initially bare W(110), after adding 14.2 O per nm², one impact of a neutral 15 eV Ar atom, incident along the normal, aimed at a point 0.1 Å from the middle of the widest gap between the top atoms, on a line that passes 1.47 Å from O 1.2 Å above the top and 1.59 Å from O 1.2 Å above the top, slab at 0 K; r²SCAN molecular dynamics (remark: not checked against measurements; one trajectory, not a mean); number of unhealed bond breaks in the slab 0.00
clean germanium (001) surface with a 2×1 reconstruction, reaction SiH3CH3(g) → SiH3* + CH3* (dissociative adsorption; the two halves go to neighbouring atoms of two dimers in one row) at whichever two nearby dimer atoms give the lowest path (bare Ge and bare Ge), in-plane supercell area 2.56 nm²; r²SCAN+rVV10; transition-state interatomic distance of the Si–Ge bond made in the reaction 2.73 angstrom; transition-state interatomic distance of the C–Ge bond made in the reaction 2.25 angstrom; transition-state interatomic distance of the Si–C bond broken in the reaction 2.14 angstrom; lower bound on the imaginary vibrational wavenumber of the transition state 303 1/cm